Calculated properties

When HgSn2Zn3O6 (P4mm) is calculated with LDA, the DOS near E$_F$ (about ±0.4 eV) is 0.207 states/eV per atom.
When La$_2$CdPtO$_6$ (R$\bar{3}$, no. 148) (-2.4% uniaxial strain along [1-100]) is calculated with r2SCAN, the elastic strain energy is 1.903 meV atom⁻¹ and the applied uniaxial stress (σ > 0 for tension) is -0.408 GPa.